[LAK + Boltzmann transport with a constant mean free path] LiRh3 [Imm2], r2SCAN structure, axes a < c < b (remark: the same calculation in r2SCAN missed its lab check; so anisotropic that a polycrystal's value can lie far from the mean): single-band carrier concentration at 295 K from the absolute value of the mean RH = 6.89 ×10²² cm⁻³, Hall mobility per nm of mean free path at 295 K = 1.40 cm² V⁻¹ s⁻¹
[r²SCAN + Boltzmann transport with a constant mean free path] hexagonal Ta6Ga5 [P6_3/mmc], r²SCAN geometry (remark: this method missed its lab check): single-band carrier concentration at 295 K from the absolute value of the mean RH = 0.870 ×10²² cm⁻³, Hall mobility per nm of mean free path at 295 K = 3.38 cm² V⁻¹ s⁻¹
[HSE06 + Boltzmann transport with a constant mean free path] tetragonal YNi2B2C [I4/mmm], r²SCAN geometry (remark: the same calculation in r2SCAN missed its lab check): single-band carrier concentration at 295 K from the absolute value of the mean RH = 2.06 ×10²² cm⁻³, Hall mobility per nm of mean free path at 295 K = 2.89 cm² V⁻¹ s⁻¹
[LAK + Boltzmann transport with a constant mean free path] orthorhombic SrNiGe2 [Cmcm], crystal structure from r2SCAN, cell edges c, a, b in order of increasing length (remark: the same calculation in r2SCAN missed its lab check; so anisotropic that a polycrystal's value can lie far from the mean): single-band carrier concentration at 295 K from the absolute value of the mean RH = 9.44 ×10²² cm⁻³, Hall mobility per nm of mean free path at 295 K = 0.472 cm² V⁻¹ s⁻¹
[r²SCAN+SOC + Boltzmann transport with a constant mean free path] gamma-Nb4N3 [I4/mmm], r2SCAN structure (remark: the same calculation in r2SCAN missed its lab check): single-band carrier concentration at 295 K from the absolute value of the mean RH = 20.0 ×10²² cm⁻³, Hall mobility per nm of mean free path at 295 K = 0.292 cm² V⁻¹ s⁻¹
[HSE06 + Boltzmann transport with a constant mean free path] Chevrel-phase NaMo6Se8, r²SCAN geometry (remark: the same calculation in r2SCAN missed its lab check): single-band carrier concentration at 295 K from the absolute value of the mean RH = 0.407 ×10²² cm⁻³, Hall mobility per nm of mean free path at 295 K = 3.07 cm² V⁻¹ s⁻¹
[HSE06 + Boltzmann transport with a constant mean free path] Y2Al3Si2 [C2/m], r2SCAN structure, axes b < c < a (remark: the same calculation in r2SCAN missed its lab check): single-band carrier concentration at 295 K from the absolute value of the mean RH = 1.23 ×10²² cm⁻³, Hall mobility per nm of mean free path at 295 K = 2.54 cm² V⁻¹ s⁻¹
[PBEsol + Boltzmann transport with a constant mean free path] KGa [Pnma], r2SCAN structure, axes b < c < a (remark: the same calculation in r2SCAN missed its lab check; the mean Hall coefficient's sign depends on the scattering that is assumed; may not be converged; so anisotropic that a polycrystal's value can lie far from the mean): single-band carrier concentration at 295 K from the absolute value of the mean RH = 0.117 ×10²² cm⁻³
[LAK + Boltzmann transport with a constant mean free path] Pt3Ga7 [Im-3m], r2SCAN structure (remark: the same calculation in r2SCAN missed its lab check; the mean Hall coefficient's sign depends on the scattering that is assumed): single-band carrier concentration at 295 K from the absolute value of the mean RH = 2.34 ×10²² cm⁻³, Hall mobility per nm of mean free path at 295 K = 1.49 cm² V⁻¹ s⁻¹
[LAK + Boltzmann transport with a constant mean free path] tetragonal LaIrGe3 [I4mm], r²SCAN geometry (remark: the same calculation in r2SCAN missed its lab check): single-band carrier concentration at 295 K from the absolute value of the mean RH = 3.92 ×10²² cm⁻³, Hall mobility per nm of mean free path at 295 K = 0.730 cm² V⁻¹ s⁻¹
[r²SCAN + Boltzmann transport with a constant mean free path] tetragonal SrAuSi3 [I4mm], r²SCAN geometry (remark: this method missed its lab check; so anisotropic that a polycrystal's value can lie far from the mean): single-band carrier concentration at 295 K from the absolute value of the mean RH = 0.797 ×10²² cm⁻³, Hall mobility per nm of mean free path at 295 K = 4.30 cm² V⁻¹ s⁻¹
[PBEsol + Boltzmann transport with a constant mean free path] CsC8 [P6/mmm], r2SCAN structure (remark: the same calculation in r2SCAN missed its lab check; so anisotropic that a polycrystal's value can lie far from the mean): single-band carrier concentration at 295 K from the absolute value of the mean RH = 1.17 ×10²² cm⁻³, Hall mobility per nm of mean free path at 295 K = 2.42 cm² V⁻¹ s⁻¹
[PBEsol + Boltzmann transport with a constant mean free path] orthorhombic Ca2Ni3Ge2 [Pmma], structure optimized with r2SCAN, axes chosen so that a > c > b (remark: the same calculation in r2SCAN missed its lab check; so anisotropic that a polycrystal's value can lie far from the mean): single-band carrier concentration at 295 K from the absolute value of the mean RH = 5.55 ×10²² cm⁻³, Hall mobility per nm of mean free path at 295 K = 0.583 cm² V⁻¹ s⁻¹
[PBEsol + Boltzmann transport with a constant mean free path] orthorhombic Y3Zn11 [Immm], r2SCAN-relaxed structure, a < b < c (remark: the same calculation in r2SCAN missed its lab check): single-band carrier concentration at 295 K from the absolute value of the mean RH = 3.23 ×10²² cm⁻³, Hall mobility per nm of mean free path at 295 K = 1.23 cm² V⁻¹ s⁻¹
[r²SCAN + Boltzmann transport with a constant mean free path] tetragonal HfVSi [P4/nmm], r²SCAN geometry (remark: this method missed its lab check; so anisotropic that a polycrystal's value can lie far from the mean): single-band carrier concentration at 295 K from the absolute value of the mean RH = 4.17 ×10²² cm⁻³, Hall mobility per nm of mean free path at 295 K = 0.906 cm² V⁻¹ s⁻¹
[LAK + Boltzmann transport with a constant mean free path] fluorite-type LuH2 [Fm-3m], r2SCAN structure (remark: the same calculation in r2SCAN missed its lab check): single-band carrier concentration at 295 K from the absolute value of the mean RH = 45.1 ×10²² cm⁻³, Hall mobility per nm of mean free path at 295 K = 0.0995 cm² V⁻¹ s⁻¹